Calculated properties

Formula	Case	Method	Remark	Highest harmonic wavenumber of H [cm-1]	Bader charge of H [e]
O-site H (H_O) in an amorphous InGaZnO4 model cooled at 3 K/ps	q = -1, d(H–Zn) = 1.61 Å, d(H–In) = 2.02 Å, d_min(H···O) = 2.59 Å	DFT-r2SCAN	a learned potential made the glass; this method's wavenumbers just missed their lab check	1609	-0.44